Computed values

When AuAgCu2In in R3m, no. 160 is calculated with r2SCAN, the E_f is 0.12 eV per atom.

When BaSrSi4 in P6/mmm, no. 191 (in the BaCaSi4 lattice) is calculated with PBEsol, the density of states within about 0.4 eV of the Fermi energy is 0.475 states/eV per atom.